Computed values

| Formula | Space group | Functional | Result |
|---|---|---|---|
| BaMg2Ti2O7 | Imm2 | r2SCAN | Vzz(Ba) -4.57 ×10²¹ V/m²; η of the EFG at Ba 0.33; magnitude of CQ(Ba) 26.1 MHz; highest Ba NQR frequency 13.3 MHz; Vzz(Mg) -1.23 ×10²¹ V/m²; η of the EFG at Mg 0.55 |
| Y6Pt2Te3S | No. 12 | r2SCAN+rVV10 | absorption cross section per unit volume of a small sphere in water from 400 to 700 nm 11 μm²/μm³; absorption cross section per unit volume of a small sphere in water from 700 to 1350 nm 14 μm²/μm³ |